DFT results

Li2Ag4Ca3Mg3F18 [No. 123]
functional: r2SCAN+rVV10
V/N: 12.0 Å^3/atom

SbS2 [No. 12]
functional: r2SCAN+rVV10
V/N: 23.3 Å^3/atom